According to HSE06, Ba-site Eu in BaFeO3 (Pm-3m) (1/7 substitution) (remark: doubtful: it includes the strain energy of another functional's geometry) has an energy of substitution of -1.84 eV. At the PBEsol level, N8Nb3TiZr3 (R-3m) shows a mean density of states in a window of roughly ±0.4 eV centred on EF of 0.361 states/eV per atom. According to PBEsol, Ge-site In (3-fold site) in Ge3Hf2N8Si (Cm) (1/6 substitution) (remark: doubtful: the moment doesn't fit the electron count, so bands are partly filled on this k-mesh) has a total spin magnetic moment of the cell of 0.521 μ_B and a highest spin moment of any atom of 0.052 μ_B. According to r2SCAN, Mo has a lattice parameter along the a axis of 3.155 angstrom, a density of 10.15 g cm⁻³, a mean nearest-neighbour (NN) spacing of 2.732 angstrom and an average bond length from Mo to its 8 closest atoms of 2.732 angstrom. Experiment gives it a = 3.147 Å (bcc, 298 K) and a density of 10.2 g/cm³ (bcc, 298 K). At the HSE06 level, FeOsP2 (Pmc2_1) shows a ΔEf of -0.26 eV/atom. According to r2SCAN-L, MnO6Sr2Zr (Fm-3m) (remark: not the ground state) has a calculated maximum gap around the Fermi energy of 1.840 eV and a calculated ε(lowest unoccupied) − ε(highest occupied) of 1.840 eV. At the PBEsol level, a neutral He interstitial defect in FeGaMn2 (P4/mmm) (32-site supercell) shows a mean density of states in a window of roughly ±0.4 eV centred on EF of 0.853 states/eV per atom, a spin polarization ratio near the Fermi energy of 14.04 %, a total spin magnetic moment of the cell of 44.19 μ_B and a highest spin moment of any atom of 1.905 μ_B. At the PBEsol level, the (100) facet of BCoNSc (P4/nmm) (slab thickness = 6.6 Å) shows a γ_surf of 2.63 J/m². At the r2SCAN level, the (010) facet of Ag8Cu (P-1) (slab thickness = 9.7 Å) shows a mean nearest-neighbour (NN) spacing of 2.748 angstrom, a geometric slab thickness excluding atomic radii of 8.805 angstrom and a shortest interatomic contact of 2.665 angstrom. At the HSE06 level, Nb-site Hf (site 2 of 2) in Mo2Nb2P7Ta3 (P3m1) (1/6 substitution) shows a mean density of states in a window of roughly ±0.4 eV centred on EF of 0.251 states/eV per atom. At the PBEsol level, the (10-10) facet of CaGe3V (P6_3/mmc) (slab thickness = 15.9 Å) shows a γ_surf of 1.03 J/m². At the PET-OMat-S (machine-learned potential) level, Mg2Ag2In (P4/mbm) shows a C44 of 32.71 GPa, a Poisson's ratio (Hill) of 0.320, a longitudinal acoustic velocity (polycrystalline average) of 3.704 km s⁻¹, a transverse elastic wave velocity in the polycrystal of 1.907 km s⁻¹ and a Debye temperature from elastic constants of 232.6 K. According to HSE06, the (001) facet of Ca3N3Ta (Cmcm) (slab thickness = 12.7 Å) has a calculated direct gap Eg,dir of 0.751 eV. At the PBEsol level, Sn-site Pt in kesterite Cu2Se4SnZn (I-4) (1/5 substitution) shows an energy of substitution of 1.59 eV. According to HSE06+D3, an ultrathin sheet of HfS6SnZr (R3) (layer count 3) has a calculated E_gap of 1.59 eV. According to r2SCAN, the (11-20) facet of BiF6Rb (R-3) (slab thickness = 7.8 Å) has a valence band maximum below the vacuum level of 10.26 eV.